Computed values

Task: estimate the r2SCAN result for rhombohedral TaAgCl6 (R-3).
Answer: wavenumber of the lowest-lying optical phonon at the Brillouin zone centre (negative if imaginary) 47.58 cm⁻¹

Task: estimate the SCAN result for SnSi5 (P3m1).
Answer: V/N 22.2 A^3/atom

Q: What does PBEsol give for rhombohedral SnGa2MgO6 (R3)?
A: The static k value is 13.4.

Task: estimate the LDA result for monoclinic Zn5MgS5Se (Cm).
Answer: V/N 19.8 A^3/atom

Task: estimate the LDA result for CdPb4S5 (Immm).
Answer: compression modulus 68 GPa

Task: estimate the PBEsol result for cubic Bi3In4Sb (P-43m).
Answer: V/N 37.1 A^3/atom

Q: What does r2SCAN give for hexagonal Al3AuCa3Si2 (P-62m) (in the Ca3NiAl3Si2 lattice)?
A: The density of states within about 0.2 eV of the Fermi energy is 0.179 states/eV per atom.

Q: What does PBEsol give for half-Heusler IrHfSb (F-43m) (remark: doubtful)?
A: The one-third of the trace of the high-frequency dielectric tensor is 15.83 and the isotropically averaged refractive index n(λ → ∞) is 3.979.